Simulation summary

Calculations on Hg<sub>2</sub>Cd<sub>2</sub>SeTe<sub>3</sub>(11-20) surface in No. 160 (film 4.6 angstroms in thickness) with GGA-PBE yield a surface energy of 0.1 J/m2. With PET-OMat-S (machine-learned potential), we obtain for Al<sub>2</sub>InP<sub>3</sub>(11-20) surface in No. 156 (film 4.0 angstroms in thickness) a surface energy of 0.6 J/m2. With SevenNet-l3i5 (machine-learned potential), we obtain for NiTiSi<sub>2</sub>(100) surface in No. 31 (film 3.8 angstroms in thickness) a surface energy of 1.3 J/m2. With MACE-MPA-0 (machine-learned potential), we obtain for SnAuCu(001) surface in No. 139 (film 6.5 angstroms in thickness) a surface energy of 0.5 J/m2.